First-principles data

harmonic transition-state theory on RPBE//rev-vdW-DF2 predicts that the elementary step CH₃CH₂OH* ⟶ CH₃CHOH* + H* on a Ru(0001) surface precovered with 2,3-dimethylbutadiene at 1.3 nm⁻² (1.59 nm² cell, dmbd: 2,3-dimethylbutadiene) (remark: the reactant is unbound in this method, so this means little) has a log10 of the rate constant of the forward reaction in s⁻¹ at 200 °C of 4.2, a log10 of the rate constant of the forward reaction in s⁻¹ at 300 °C of 5.6 and a log10 of the rate constant of the forward reaction in s⁻¹ at 400 °C of 6.7.

DD-r²SCAN predicts that a defect pair of a N vacancy defect and Mn replacing Ga (Vac_{N}–Mn_{Ga}) in wurtzite GaN (space group P6₃mc) (total magnetization (μB): 4 for q = +3, 3 for q = +2) has a mass-weighted lattice relaxation ΔQ between the +3 and +2 charge states of 3.75 amu^½ Å and a largest atomic displacement between the +3 and +2 charge states of 0.25 Å.

r²SCAN+rVV10//rev-vdW-DF2 gives SiH₃Cl(ad) → SiH₂Cl(ad) + H(ad) on Ni/Si-terminated NiSi(111) precovered with 6.9 × 10¹⁴ Cl atoms/cm² (simulation cell of 1.16 nm² in the surface plane) (remark: the same calculation in rev-vdW-DF2 missed its lab check on clean surfaces' barriers; any barrier to entering the layer is left out) a transition-state energy relative to the gas-phase reactant of 0.19 eV.

PBEsol on HSE06 geometries gives Zr on Al's site next to a vacancy of Al in wurtzite AlN (space group P63mc) (charge +1, spin 3/2, about Cs symmetry, nucleus: Zr with 5 N at 1.96 to 2.93 Å, part of the defect, 4.45 Å from the atom with the most spin) (remark: the ground state is unsure; the isotropic part is numerically unsure by about 3 MHz; the isotropic part lacks core polarization) a ⁹¹Zr isotropic hyperfine coupling constant of 1.83 MHz.